Computed values

At the HSE06 level, rhombohedral Pr2MgGeO6 in R-3 shows a formation energy from the elements of -2.9 eV per atom.
At the HSE06 level, tetragonal InAlSe2 in I4/mcm shows a calculated bandgap energy of 0.0 eV.
According to r2SCAN, for the best-conducting or the mean polarisation, hexagonal Ti5Al3C in P63/mcm (remark: above a zero of ε1 at 0.83 eV that is too damped to count) has a lowest plasmon excitation energy (polarization-averaged or polarized along the best-conducting direction) of 16.44 eV.
At the Boltzmann equation in r2SCAN level, rhombohedral Mn3WO6 in R-3 (remark: without scattering by spins) shows a lattice thermal conductivity anisotropy ratio κ_max/κ_min at 300 K (BTE, r2SCAN) of 1.25, a smallest eigenvalue of the κL tensor at 300 K (r2SCAN-BTE) of 1.61 W/(m K), a directionally averaged lattice thermal conductivity κL at 300 K from the r2SCAN phonon BTE of 1.88 W/(m K) and an isotropically averaged lattice contribution to the thermal conductivity for a crystallite size of 20 nm at 300 K (DFT, r2SCAN) of 1.36 W/(m K).
At the r2SCAN level, tetragonal Cd2SnSiP4 in I-4 shows a K0 of 73 GPa.
According to r2SCAN, the (110) surface of ZnSiAsP in I212121 has an E_surf of 0.9 J m⁻².
At the anisotropic Eliashberg theory in PBEsol, with spin-orbit coupling level, cubic Ta2WRu in Fm-3m shows a Tc (anisotropic Eliashberg + SOC) of 0.0 K.
At the Meep, on PBEsol level, Pd5GaP in P4/mmm (gap: HSE06, wavelength: 193, period: 100, width: 30, height: 150) shows a wire-grid extinction ratio (ER) at λ = 193 nm of 22.8 dB and a pass-axis transmittance of the wire grid at 193 nm of 28 %.
At the r2SCAN, of the electrons alone, at long wavelengths level, tetragonal perovskite sodium tantalum oxide shows a refr. index of 2.174 and a Δn of 0.002.
At the r2SCAN+rVV10 level, Ga4GeAs2Te in I-42m shows a G of 40 GPa and an elastic modulus (E) of 99 GPa.
At the r2SCAN with the gap of HSE06, with independent particles level, trigonal Mg2ZnAs2 in P3m1 shows an optical constant k of the film at 633 nm of 0.15 and an index of refraction of the film at 633 nm of 3.71.
At the HSEsol level, monoclinic RbNb2PSe10 in Pc shows an ε(0) of 10.
At the r2SCAN+DMFT at 600 K with a fixed double counting, paramagnetic, with an assumed rate for phonons level, cubic Mn7Fe in Fm-3m shows a DMFT-calculated specific electrical resistance at 600 K of 110 uOhm cm and a S(600 K) from paramagnetic DMFT of 1 μV/K.
According to HSE06, tetragonal Cs3PdF5 in P4/mbm has a calculated lowest direct bandgap of 4.75 eV.
At the perturbation theory (r2SCAN) level, rhombohedral BiZnO3 in R3 shows an AMSET input high-frequency relative permittivity of 6.5.
At the r2SCAN level, orthorhombic vanadium arsenide in Cmcm shows a largest local moment of 1.57 μB, a volume magnetization μ0M of 0.00 T, a spin polarization ratio at the Fermi energy (absolute value) of 0.00 % and an energy gain of the FM state over the most stable alternative spin configuration of -90 meV per magnetic atom.
At the Boltzmann equation in r2SCAN, with Sr's mass set to 19 level, α-strontium metasilicate in C2/c (temperature: 300, mass of: Sr, mass: 19.0) shows a directionally averaged κL at 300 K from the r2SCAN phonon BTE with one element's mass altered of 3.95 W/(m K), a largest eigenvalue of κ_lat (r2SCAN, phonon BTE, T = 300 K, one element's mass altered) of 4.76 W/(m K), a lowest directional κL at 300 K (r2SCAN, phonon BTE, mass of one element altered) of 3.53 W/(m K), a ratio of maximum to minimum directional lattice thermal conductivity at 300 K from the Boltzmann transport equation with r2SCAN and an altered atomic mass for one element of 1.35, a r2SCAN BTE isotope-pure κph at T = 300 K, averaged over directions, with one element assigned a different mass of 3.96 W/(m K) and a r²SCAN BTE mode-averaged phonon linewidth normalized by frequency at 300 K with mass substitution on one element of 3.12 %.
According to isotropic Eliashberg theory in r2SCAN, AlHf4N3 in P63/mmc has a superconducting Tc within the isotropic approximation to Eliashberg theory of 0.6 K.
At the r2SCAN level, CuCrHfSe4 in Imma shows a G of 33 GPa and an elastic modulus (E) of 86 GPa.
At the G0W0@r2SCAN (with r2SCAN's spin-orbit coupling added) level, tetragonal Ca2CdN2 in I4/mmm shows a minimum vertical band gap from one-shot GW with spin-orbit coupling of 1.85 eV and a calculated offset of the smallest direct gap above the band gap in G0W0 with SOC of 0.89 eV.
At the r2SCAN level, cubic Zn4SeS3 in P-43m shows a largest eigenvalue of κ_lat (r2SCAN, phonon BTE, T = 300 K) of 21.11 W/(m K) and a κL(isotopically pure)/κL(natural) − 1 (r2SCAN, 300 K) of 6.1 %.
At the phonons alone in r2SCAN, at 300 K level, ScNi4As2 in P42/mnm shows a r2SCAN electron mean free path at 300 K, including any spin-orbit correction of 5.4 nm and an intrinsic (phonon-limited) resistivity ρe-ph at T = 300 K (r²SCAN plus SOC correction, if any) of 35.60 uOhm cm.
At the r2SCAN with the coupling to phonons level, Y2MgGe2 in P4/mbm shows a r2SCAN electronic specific heat coefficient γ, including any spin-orbit correction of 3.33 mJ/(mol K²).
According to r2SCAN+rVV10, hexagonal LaHg2 (11-22) in P6/mmm has a WF of 3.4 eV.
According to r2SCAN, tetragonal Nb3P in I-4 has a maximum phonon frequency ω_max at the Gamma point (no NAC) of 383 cm-1, a minimum optical vibrational frequency of 95 cm-1 and a r.m.s. frequency √⟨ω²⟩ of the vibrational modes of 227.6 cm-1.
According to r2SCAN, monoclinic Sc6Co2H in P21/c has a net spin moment of 0.0 μB per atom.
At the r2SCAN level, Ac5Ir2O12 in C2/m shows a ρ_calc of 8.91 g/cc, a formation energy ΔEcp relative to the most competing phases of -24 meV/atom and an energy of cohesion of 6.24 eV per atom.
At the r2SCANh level, defect chalcopyrite zinc gallium telluride shows a calculated lowest direct bandgap of 2.06 eV, a calculated band gap in the presence of spin-orbit coupling of 1.70 eV, a ρ_calc of 5.53 g/cc and a formation energy ΔEcp relative to the most competing phases of -17 meV/atom. Measurements on it find a band gap of 1.35 eV (defect chalcopyrite, 298 K), a band gap of 1.35 eV (defect chalcopyrite, 298 K, structure uncertain) and a density of 5.67 g/cm³ (defect chalcopyrite, structure assignment uncertain).
According to r2SCAN+rVV10, rhombohedral Ta3Pd2 (10-11) in R-3m has a WF of 4.5 eV.
According to phonons alone in r2SCAN, at 300 K, trigonal TlNb6Se8 in P-3 has an electronic mean free path ℓ at T = 300 K calculated with r²SCAN of 1.8 nm.
According to r2SCAN+rVV10, hexagonal Mg6GaGe2 (11-21) in P-62m has an E_surf of 0.9 J m⁻².
At the r2SCAN level, tetragonal Y4Al2O in I4/mmm shows a phonon-limited resistivity at 300 K along the most conductive direction (r2SCAN, with any spin-orbit correction) of 85.80 uOhm cm.